Simulation summary

| crystal | method | shortest nearest-neighbour distance across the interface [Å] | interface dipole (ID) [eV] |
|---|---|---|---|
| fcc gold (111)/hexagonal InGaO3 (0001) | r²SCAN+rVV10 | 2.29 | 0.575 |